Neutral hydrogen at an interstitial site in WMo intermetallic (No. 129) (32-atom cell) was studied in r2SCAN+SOC, where its DOS within ~0.4 eV of E_F equals 0.529 states/eV per atom.
Within r2SCAN, neutral platinum on the gallium site (5-fold site) in lanthanum platinum gallium silicide La₂Pt₄Ga₃Si (No. 115) (30-atom cell) is found to have a DOS within ~0.4 eV of E_F of 0.525 states/eV per atom.
Germanium replacing gallium in Ba₃Zn₄Ga₂ intermetallic (No. 12) (25% Ge) was studied in LDA+SOC, where its DOS within ~0.4 eV of E_F equals 0.816 states/eV per atom.
Within HSE06, zirconium replacing hafnium in HfTaAl₄ intermetallic (No. 216) (1 in 4) is found to have a DOS within ~0.4 eV of E_F of 0.353 states/eV per atom.
Within TM, ScGeSb (No. 129) (remark: doubtful) is found to have a DOS within ~0.4 eV of E_F of 0.654 states/eV per atom.
A neutral Pt vacancy in YPt2Cu2 (I4/mmm) (25-atom cell) was studied in r2SCAN+SOC, where its DOS within ~0.4 eV of E_F equals 0.338 states/eV per atom.
ScTiSi (P4/nmm) was studied in WC, where its DOS within ~0.4 eV of E_F equals 0.931 states/eV per atom.
Bromine replacing chlorine (site 4 of 4) in W₂NCl₈ (No. 2) (1 in 24) was studied in r2SCAN, where its DOS within ~0.4 eV of E_F equals 0.506 states/eV per atom.
Within rev-vdW-DF2, boron replacing carbon (next to 4 Nb and 1 Ta) in tantalum niobium carbide TaNbC₂ (No. 164) (1 in 16) (remark: doubtful) is found to have a DOS within ~0.4 eV of E_F of 0.384 states/eV per atom.
Within PBEsol, a neutral Ta vacancy in TiTaRu6 (P4/mmm) (32-atom cell) is found to have a DOS within ~0.4 eV of E_F of 1.240 states/eV per atom.
A neutral Ta vacancy (site 3 of 5) in Ta7NbC8 (P2/m) (32-atom cell) was studied in AM05, where its DOS within ~0.4 eV of E_F equals 0.300 states/eV per atom.
La₅Ga₂ intermetallic (No. 72) was studied in HSE06, where its DOS within ~0.4 eV of E_F equals 0.882 states/eV per atom.
Neutral vanadium on the tantalum site in tantalum niobium vanadium nitride TaNb₄VN₆ (No. 146) (48-atom cell) was studied in BEEF-vdW, where its DOS within ~0.4 eV of E_F equals 0.257 states/eV per atom.
Zr substituting for Ti in TiRhAs (Pnma) (25% Zr) was studied in r2SCAN (remark: doubtful: the average over energy may be far from the value at the Fermi level itself, and can even change the other way), where its DOS within ~0.4 eV of E_F equals 0.380 states/eV per atom.
Within PBEsol, tungsten replacing zirconium (site 2 of 2) in ScZr₃Rh₁₂ intermetallic (No. 123) (1 in 6) is found to have a DOS within ~0.4 eV of E_F of 0.865 states/eV per atom.
Within LDA (VWN), Zn substituting for Au in hcp Au (P63/mmc) (1 in 36) is found to have a DOS within ~0.4 eV of E_F of 0.321 states/eV per atom.